DFT results

| crystal | space group | case | theory | result |
|---|---|---|---|---|
| Sc3InN4 | Pmmm | -1.2% biaxial strain in the (010) plane | AM05 | theoretical minimum vertical band gap 0.639 eV |
| cinnabar-type HgO | - | under biaxial strain of +3% in the (11-20) plane | HSE06+D3(BJ) | theoretical minimum vertical band gap 2.974 eV; ΔE vs. the undeformed cell 5.733 meV atom⁻¹; direction-averaged in-plane stress σip (positive for tension) 1.797 GPa |